Calculated properties

Within LDA, 1T-HfSe₂ (under biaxial strain of +1.5% in the (0001) plane) (remark: doubtful: the gap is so narrow that the bands may be inverted) is found to have a m_h* (harmonic average over directions) of 0.378 m_0.
Within optB88-vdW, ordered Ge₀.₅Si₀.₅O₂ [I4̄] (remark: doubtful) is found to have a m_h* (harmonic average over directions) of 3.323 m_0.
GaScO3 [R3c] (on the lattice of GaAlO3) was studied in mBJ (remark: doubtful), where its m_h* (harmonic average over directions) equals 2.453 m_0.
Within rev-vdW-DF2, GeBi₃SbTe₇ [P3m1] is found to have a m_h* (harmonic average over directions) of 0.093 m_0.
Within PBE+D3(BJ), Zn4SiGe3N8 [P1] (+2.4% uniaxial strain along [010]) is found to have a m_h* (harmonic average over directions) of 0.902 m_0.
Within PBEsol, TiO₂-B (+3% equibiaxial strain in (001), other strain components zero) is found to have a m_h* (harmonic average over directions) of 3.944 m_0, a strain-induced change in total energy of 27.06 meV atom⁻¹ and a half-trace of the in-plane stress tensor (compression negative) of 11.59 GPa. Experimentally, unstrained TiO2 (anatase, I41/amd) has a hole mass of 0.8 m_e.
Within r2SCAN, LaCuSTe [P2₁/c] (under biaxial strain of -1.5% in the (010) plane) is found to have a m_h* (harmonic average over directions) of 0.345 m_0, a strain-induced change in total energy of 4.152 meV atom⁻¹ and a half-trace of the in-plane stress tensor (compression negative) of -1.791 GPa.
Within PBEsol, ordered Ta₁.₅Nb₀.₅O₅ [Amm2] (under biaxial strain of -3.6% in the (001) plane) (remark: doubtful) is found to have a m_h* (harmonic average over directions) of 2.010 m_0.
Within GFN1-xTB (tight binding), GeSi₁₁ [P4̄m2] is found to have a m_h* (harmonic average over directions) of 0.290 m_0.
HfSi₅N₈ [R3̄m] was studied in GFN1-xTB (tight binding), where its m_h* (harmonic average over directions) equals 1.017 m_0, its Voigt–Reuss–Hill shear modulus equals 153.5 GPa, its Young's modulus (Voigt–Reuss–Hill average) equals 374.6 GPa, its elastic stiffness c11 equals 435.4 GPa and its elastic stiffness c12 equals 94.66 GPa.
Within PBEsol, LiIn₅Te₈ [C2] is found to have a m_h* (harmonic average over directions) of 0.233 m_0.
Within LAK, GeCO₄ [F4̄3m] (remark: doubtful) is found to have a m_h* (harmonic average over directions) of 1.919 m_0.
wurtzite-derived ZnSiN₂ (at 5 GPa) was studied in PBEsol (remark: doubtful), where its m_h* (harmonic average over directions) equals 1.196 m_0.
ordered Ga₀.₇₅Al₀.₂₅P [Cm] (under biaxial strain of +1% in the (010) plane) was studied in r2SCAN, where its m_h* (harmonic average over directions) equals 0.271 m_0, its strain-induced change in total energy equals 2.377 meV atom⁻¹ and its half-trace of the in-plane stress tensor (compression negative) equals 1.948 GPa.
Within LDA, ordered Ga₀.₅In₀.₅YN₂ [P2/m] (remark: doubtful) is found to have a m_h* (harmonic average over directions) of 0.674 m_0.
Within RPBE, Ge₅Si₉ [R3m] is found to have a m_h* (harmonic average over directions) of 0.183 m_0.
K3SbTe4 [I-43m] was studied in PBE, where its m_h* (harmonic average over directions) equals 0.913 m_0.
Within PBE+D3, ordered SnS₁.₅Se₀.₅ [Pm] (under biaxial strain of +1% in the (100) plane) is found to have a m_h* (harmonic average over directions) of 0.572 m_0.
Within LDA, ordered In₀.₅Al₀.₅N [P3m1] is found to have a m_h* (harmonic average over directions) of 0.436 m_0, a Voigt–Reuss–Hill shear modulus of 79.49 GPa, a Young's modulus (Voigt–Reuss–Hill average) of 205.9 GPa, an elastic stiffness c11 of 271.7 GPa and an elastic stiffness c12 of 111.3 GPa.
La2AlGaO6 [R-3] (at 15 GPa) was studied in PBEsol (remark: doubtful), where its m_h* (harmonic average over directions) equals 1.191 m_0.
PbAs₂S₄ [Pnma] was studied in LDA, where its m_h* (harmonic average over directions) equals 0.810 m_0.
ordered PbHf₀.₅Ti₀.₅O₃ [R3m] was studied in PBE, where its m_h* (harmonic average over directions) equals 0.592 m_0.
Within PBEsol, Pb2AlNbO6 [P4/mmm] is found to have a m_h* (harmonic average over directions) of 0.444 m_0.
Ba₃GeS₄ [Pm3̄m] was studied in optB88-vdW, where its m_h* (harmonic average over directions) equals 0.568 m_0.